DFT results

(100) monoclinic InGaO3 surface, t_film = 19.0 Å by DFT (LDA) -> IP 6.94 eV